Calculated properties

[MS2] LuYSrF8 in C2 (remark: doubtful: it includes the strain energy of another functional's geometry): energy of mixing from SrY2F8 and SrLu2F8 in the C2/m structure = 0.643 meV/atom